DFT results

amorphous SiO2/largely crystalline HfO2 with an oxide layer of 50% La and 50% Th
functional: r2SCAN
remark: a learned potential made the glass
threshold voltage shift: -0.472 V
added stack thickness Δt: 3.063 Å
ΔE per cation vs. crystalline oxide: -0.008 eV

tetragonal PbTiO3(210) covered by TiC(100)
functional: r²SCAN+rVV10
minimum distance across the interface d_min: 2.00 Å
interface dipole potential step ΔV: 0.16 eV

Pbca HfO2(010) on P-3m1 La2O3(01-11)
functional: r²SCAN+rVV10
work of separation per unit area: 2.01 J m-2
minimum distance across the interface d_min: 1.99 Å
interface dipole potential step ΔV: 1.96 eV

amorphous-SiO2/mostly crystalline HfO2 interface with an oxide layer of Eu and U in a 75:25 ratio
functional: r2SCAN
remark: a learned potential made the glass
threshold voltage shift: -0.337 V
added stack thickness Δt: 3.074 Å
ΔE per cation vs. crystalline oxide: -0.092 eV

Li3P(0001) covered by TmIn3(111)
functional: r²SCAN+rVV10
minimum distance across the interface d_min: 2.66 Å
interface dipole potential step ΔV: 1.80 eV

PaN(111) covered by MnPt(110)
functional: r²SCAN+rVV10
work of separation per unit area: 3.82 J m-2
minimum distance across the interface d_min: 2.75 Å
work function of MnPt minus that of PaN: 1.35 eV

P-4m2 InGaP2(112) [zincblende (110)] on P-4m2 CdZnTe2(100) [zincblende (110)]
functional: r²SCAN+rVV10
work of separation per unit area: 0.49 J m-2
minimum distance across the interface d_min: 2.30 Å
interface dipole potential step ΔV: -0.07 eV

Ti2Cu3 on BeTe(001)
functional: r²SCAN with HSE06 band edges
remark: this method failed its lab check
electron barrier height: 1.39 eV
hole barrier height: 1.02 eV

CuInSe2(110)/SiGe(110) interface
functional: HSE06
remark: not checked against measurements
valence band offset (CuInSe2 relative to SiGe): -0.64 eV
conduction band offset (CuInSe2 relative to SiGe): -0.93 eV

TiN/InAlAs2(001) metal-semiconductor junction
functional: r2SCAN
interfacial energy: 1.27 J m-2

RuO2(100) covered by cubic ZrO2(110) (distorted by relaxation)
functional: r²SCAN+rVV10
remark: this method missed its lab check
ion-clamped dielectric constant of the film perpendicular to its plane: 5.25

Al0.125Ga0.875As/Ge0.9375Sn0.0625 on Al0.125Ga0.875As(110)
functional: HSE06 with spin–orbit coupling
valence band offset (Al0.125Ga0.875As relative to Ge0.9375Sn0.0625): -0.816 eV
theoretical bandgap of Al0.125Ga0.875As: 1.436 eV
theoretical bandgap of Ge0.9375Sn0.0625: 0.487 eV

VB2(10-11)/AlInN2(010) [wurtzite (10-10)] stack
functional: r²SCAN+rVV10 with HSE06 band edges
remark: this method failed a lab check: a barrier's change between two metals on one substrate
electron barrier height: 0.42 eV
hole barrier height: 2.10 eV

zinc blende-structured SiC(110)/Rh(111) interface
functional: r²SCAN+rVV10
interfacial spacing d: 1.95 Å

SnO2(100)/perovskite CaSnO3(001) interface
functional: r²SCAN+rVV10 with HSE06 band edges
valence band offset (SnO2 relative to CaSnO3): 0.44 eV
conduction band offset (SnO2 relative to CaSnO3): -0.91 eV

crystalline W3Sc on amorphous HfSiO4 with 4.5 O/nm² between them
functional: r2SCAN
remark: a learned potential made the glass; this method failed its lab check
effective work function (EWF): 4.185 eV

BaMg2Bi2(0001) covered by Ti(0001)
functional: r²SCAN+rVV10
minimum distance across the interface d_min: 2.93 Å
interface dipole potential step ΔV: 1.73 eV

interface of MgS with Zn0.8125Mg0.1875S0.1875Se0.8125, (001) orientation, at the in-plane lattice constant of GaAs
functional: HSE06 with spin–orbit coupling
conduction band offset (Zn0.8125Mg0.1875S0.1875Se0.8125 relative to MgS): -0.489 eV
valence band offset (MgS relative to Zn0.8125Mg0.1875S0.1875Se0.8125): -1.432 eV
theoretical bandgap of MgS: 4.534 eV
theoretical bandgap of Zn0.8125Mg0.1875S0.1875Se0.8125: 2.613 eV

Sc5Si3/Si(111) metal-semiconductor junction, with F segregation
functional: r²SCAN with HSE06 band edges
remark: this method failed its lab check
electron barrier height: 0.20 eV
hole barrier height: 0.92 eV

V3Ir/InP(001) metal-semiconductor junction
functional: r2SCAN
interfacial energy: 1.07 J m-2

monoclinic HfZrO4(001) [ferroelectric hafnia (100)]/Zr3GeO8(001) interface
functional: r²SCAN+rVV10 with HSE06 band edges
valence band offset (HfZrO4 relative to Zr3GeO8): 0.21 eV
conduction band offset (HfZrO4 relative to Zr3GeO8): 0.21 eV

ZrS3/ZrNCl van der Waals heterostructure
functional: HSE06 with r²SCAN's spin-orbit shift
theoretical bandgap of ZrNCl: 2.881 eV
theoretical bandgap of ZrS3: 2.013 eV

BaTiF6(10-10) covered by triclinic HfZrO4(001) [baddeleyite (001)]
functional: r²SCAN+rVV10
work of separation per unit area: 1.43 J m-2
minimum distance across the interface d_min: 1.91 Å
interface dipole potential step ΔV: 0.17 eV

CaS(100) covered by NiSb2(101)
functional: r²SCAN+rVV10
minimum distance across the interface d_min: 2.90 Å
interface dipole potential step ΔV: 1.11 eV